Q: What does r2SCAN+rVV10 give for B-terminated ZrB2(0001) with a Ta(110) overlayer?
A: The interfacial separation is 1.68 Å.

Task: estimate the r2SCAN+rVV10 result for graphite-type C(0001) with a Co(0001) overlayer.
Answer: interfacial separation 3.30 Å

Task: estimate the r2SCAN+rVV10 result for CaCO3(10−14) with a Sb(0001) overlayer.
Answer: interfacial separation 2.85 Å

Task: estimate the r2SCAN+rVV10 result for AlN(11−20) with a Pt(111) overlayer.
Answer: interfacial separation 2.01 Å

Q: What does r2SCAN+rVV10 give for tetragonal zirconia-type HfO2(101) with a Nb(110) overlayer?
A: The interfacial separation is 1.38 Å.

Task: estimate the r2SCAN+rVV10 result for TiO2-terminated BaTiO3(001) with a Bi(0001) overlayer.
Answer: interfacial separation 2.62 Å

Task: estimate the r2SCAN+rVV10 result for baddeleyite-type ZrO2(001) with a Sb(0001) overlayer.
Answer: interfacial separation 2.33 Å

Task: estimate the r2SCAN+rVV10 result for rutile-type SiO2(100) with a Pt(001) overlayer.
Answer: interfacial separation 2.73 Å

Q: What does r2SCAN+rVV10 give for TiO2-terminated BaTiO3(001) with a Ru(0001) overlayer?
A: The interfacial separation is 2.02 Å.

Q: What does r2SCAN+rVV10 give for TiO2-terminated SrTiO3(001) with an Ir(001) overlayer?
A: The interfacial separation is 2.07 Å.

Q: What does r2SCAN+rVV10 give for Sn-terminated CaSnO3(010) with a Cu(111) overlayer?
A: The interfacial separation is 1.71 Å.

Q: What does r2SCAN+rVV10 give for GaN(11−20) with an Ir(001) overlayer?
A: The interfacial separation is 1.67 Å.

Task: estimate the r2SCAN+rVV10 result for BaO-terminated BaZrO3(001) with a Ru(0001) overlayer.
Answer: interfacial separation 2.66 Å

Task: estimate the r2SCAN+rVV10 result for La2O3(0001) with a Cu(111) overlayer.
Answer: interfacial separation 2.00 Å

Task: estimate the r2SCAN+rVV10 result for LaScO3(100) with a Sr(001) overlayer.
Answer: interfacial separation 1.96 Å

Q: What does r2SCAN+rVV10 give for GaN(10−10) with an Y(0001) overlayer?
A: The interfacial separation is 1.96 Å.

Q: What does r2SCAN+rVV10 give for GaN(11−20) with a Cu3Au(111) overlayer?
A: The interfacial separation is 2.07 Å.

Task: estimate the r2SCAN+rVV10 result for MgTiO3(0001) with an Ir(001) overlayer.
Answer: interfacial separation 2.31 Å

Q: What does r2SCAN+rVV10 give for Ce(111) on Sr-ended SrZrO3(010) (orthorhombic perovskite structure)?
A: The interfacial separation is 2.80 Å.

Task: estimate the r2SCAN+rVV10 result for CdF2(111) with a Rh(111) overlayer.
Answer: interfacial separation 2.14 Å

Task: estimate the r2SCAN+rVV10 result for Ca-terminated CaSnO3(010) with a Cu(001) overlayer.
Answer: interfacial separation 2.21 Å

Task: estimate the r2SCAN+rVV10 result for Hf-terminated SrHfO3(101) with a Zn(0001) overlayer.
Answer: interfacial separation 2.53 Å

Q: What does r2SCAN+rVV10 give for SrMoO4(112) with a Re(0001) overlayer?
A: The interfacial separation is 1.28 Å.

Task: estimate the r2SCAN+rVV10 result for YB2(10−11) with a Bi(0001) overlayer.
Answer: interfacial separation 2.26 Å